Calculated properties

Compound & Symmetry & Case & Functional & Calculated gap at the face [eV] \\
\hline
strontium sulphate & P2₁/c & face: (1 1 0) & a search for surface states (r²SCAN) & 6.35 \\
CdMgSi₂As₄ & Pc & - & a search for surface states (r²SCAN) & 1.23 \\